Simulation summary

At the DFT-r2SCAN level, the Cl3K2Na (10-13) surface [P-3m1, No. 164] shows a surface energy per unit area of 0.2 J/m2.

According to DFT-r2SCAN, the A15 Mo3Pt (321) surface [Pm-3n, No. 223] has a surface energy per unit area of 2.9 J/m2.

According to DFT-r2SCAN, the Mo2NbTi2 (10-17) surface [R-3m, No. 166] has a vacuum work function of 3.6 eV.

According to derived from HSE06, and from the study of self-trapping (r2SCAN, with the carrier's self-interaction removed), with any spin-orbit correction, Sr2Ta2O7 [Cmcm] has a calculated bandgap with any SOC correction, minus the depth of the electron polaron level of 3.49 eV.

According to r2SCAN+rVV10, InS4Sb [I-4, No. 82] has a total magnetic moment per atom of 0.0 μB/atom.

According to DFT-r2SCAN, cubic pyrochlore bismuth pyrotitanate has a rigidity modulus of 81 GPa and an E of 213 GPa.

At the r2SCAN+rVV10 level, ordered InSb0.75As0.25 [I-42m, No. 121] shows a rigidity modulus of 24 GPa and an E of 61 GPa.

According to r2SCAN+rVV10, against HSE06's band edges, Se-site Br in orthorhombic silicon(IV) selenide has a donor energy level below the bottom of the conduction band of 1.15 eV, a defect acceptor level above the valence band edge of 2.03 eV and a min(ET − EV, EC − ET) for the deepest defect level of 1.15 eV.

According to RPBE, the (21-31) surface of Cu3Pd13S7 [R3m] has a surface energy per unit area of 0.7 J/m2.

At the DFT-r2SCAN level, MnPt4Zn3 [P4/mmm, No. 123] shows a maximum on-site magnetic moment of 4.07 μ_B, a magnetization of 0.47 T, a spin polarization ratio at the Fermi energy (absolute value) of 8 % and an energy of the lowest non-ferromagnetic order relative to the ferromagnetic state of 28 meV per magnetic atom.

According to r2SCAN+rVV10, BaGe [Pnma] has a density ρ of 5.45 g/cm³, an energy above the convex hull of competing phases of 10 meV per atom, a cohesive energy (E_coh) of 3.88 eV/atom and a D(EF) of 0.20 per eV per atom.

At the r2SCAN+rVV10 level, the InSSc2 (10-11) surface [P63/mmc, No. 194] shows a vacuum work function of 3.7 eV.

According to DFT-r2SCAN, Al3NiTi2 [P63/mmc, No. 194] has a spin polarization of the current (negative for minority spin) of -18 %, a lowest plasma frequency ωp along any direction of 2.11 eV, a highest Drude plasma frequency along any direction of 3.07 eV, a resistivity–mean free path product of 22.3 10⁻¹⁶ Ω m², a resistivity–mean free path product along the most favorable axis of 15.9 10⁻¹⁶ Ω m² and a (ρλ)_max (worst axis) of 27.8 10⁻¹⁶ Ω m².

According to DFT-r2SCAN, the As16CuSn8Zn7 (213) surface [I-4, No. 82] has a surface energy per unit area of 0.7 J/m2.

According to DFT-r2SCAN, HfNaO4Sc [Pmc21, No. 26] has a high-frequency dielectric constant ε∞ (r2SCAN) of 3.88.

According to DFT-r2SCAN, Mg3N2 [Ia-3] has a splitting between the lowest and next conduction bands at the conduction band minimum of 1.11 eV, a smallest energy separation to the next band among states near the valence band maximum of 0.00 eV, a smallest principal effective mass of holes of 4.39 m₀, an effective hole mass mh* along the direction of largest mass of 4.39 m₀, a splitting between the spin-up and spin-down valence band maxima of 0.00 eV and a splitting between the top two valence bands at the VBM of 0.06 eV.

At the DFT-r2SCAN level, B3LiN6Sr4 [Im-3m, No. 229] shows a rigidity modulus of 43 GPa and an E of 109 GPa.

At the DFT-r2SCAN level, the AlGe3Sr2 (0001) surface [P3m1, No. 156] shows a surface energy per unit area of 0.8 J/m2.

According to DFT-r2SCAN, the ordered Hf0.25Zr0.75O2 (001) surface [I-42m, No. 121] has an Ead of NH3 on a metal(loid) cation of -1.06 eV.

According to revTPSS, Ba5Zn6 [Cmmm, No. 65] has a density ρ of 5.06 g/cm³ and a D(EF) of 0.97 per eV per atom.

According to DFT-r2SCAN, FNbO4Zr [P2221, No. 17] (remark: without LO-TO splitting) has a maximum zone-center phonon frequency (no LO-TO splitting) of 894 cm⁻¹.

At the DFT-HSE06 level, low clinoenstatite magnesium metasilicate shows a calculated band gap of 6.7 eV. Measurements on MgSiO3 (enstatite, Pbca) find a band gap of 8.8 eV (300 K, normal-incidence specular reflectance).

At the DFT-r2SCAN level, GeMn3Ti2 [R-3m, No. 166] shows a rigidity modulus of 97 GPa and an E of 217 GPa.

At the an optimally tuned hybrid (PBE-based) level, Sb2AsSe2 [C2/m] shows a tuned fraction of short-range exact exchange of 21.1 % and a Wannier spread Ω of the orbital used for tuning of 6.00 Å².

According to DFT-r2SCAN, TmNi4Ge [Cmmm] has a heat of formation of -0.5 eV/atom.

According to the study of a defect in HSE06 (with r2SCAN's lattice and size correction), Sn-site Cr in Ba4O10Sn3 [Cmce, No. 64] has a HSE06 donor charge transition level below the conduction band minimum of 3.65 eV, an acceptor transition level of the defect above the valence band maximum (HSE06) of 2.05 eV and a depth of the deepest CTL from the closest band edge (HSE06 hybrid functional) of 2.05 eV.

At the DFT-r2SCAN level, Cu2K2S4Zr [C2/m, No. 12] shows a volume per atom of 21 Å^3/atom.

At the DFT-r2SCAN level, the (010) surface of ZrMoMn [Imma] shows a vacuum work function of 4.3 eV.

According to DFT-r2SCAN, Cu as a dilute alloying solute in MAX-phase CGaZr2 has an enthalpy of solution of Cu of 0.77 eV, an enthalpy of solution of Cu at saturation of 0.85 eV, a change in crystal volume on incorporating a single copper impurity of -0.5 Å^3 and a solution enthalpy difference (at saturation minus from the element) of 0.09 eV.

At the r2SCAN+rVV10 level, In3S6Sc [I41/amd, No. 141] shows a heat of formation of -1.1 eV/atom.

According to DFT-r2SCAN, the A15 trimolybdenum silicide (210) surface has a vacuum work function of 4.4 eV.

At the r2SCAN+U+rVV10 level, Cu3O4Si [I-42m, No. 121] shows a total magnetic moment per atom of 0.0 μB/atom.